formula & space group & functional & density ρ [g/cc] & E$_{compound}$ − E$_{competing}$ phases [meV per atom] & cohesive energy E$_c$ [eV atom⁻¹] & total DOS at the Fermi energy [per eV per atom] \\
\hline
ZrPt & Cmcm & r2SCAN & 12.42 & -137 & 6.88 & 0.38 \\
LiNiBe4 & F-43m & r2SCAN & 3.19 & 97 & 3.70 & 0.36 \\